{"compound": "a-InZnO (In:Zn = 2:1)", "system": "Zn atom (neighbours O at 1.93, 1.95 and 2.05 Å; H at 1.72 Å; nearest metal Zn at 2.81 Å; 1.72 Å from the defect) at an O vacancy with one H 3.3 Å away (charge 0; as H on metal; the missing O was bonded to 1 In and 2 Zn; the metals nearest to the vacant site are In at 2.0 Å, In at 2.0 Å, In at 2.6 Å, In at 2.7 Å and In at 3.8 Å)", "method": "LAK on r2SCAN geometries", "remark": "not checked against measurements; a learned potential made the glass; it may ionize in a larger cell; the isotropic part lacks core polarization; this form is never the stable one in HSE06", "⁶⁷Zn isotropic hyperfine parameter A_iso [MHz]": 21.9, "smallest-magnitude ⁶⁷Zn A-tensor principal component [MHz]": 18.8, "⁶⁷Zn hyperfine coupling Ayy (intermediate-magnitude principal value) [MHz]": 20.3, "⁶⁷Zn hyperfine principal value (largest in magnitude) [MHz]": 26.4}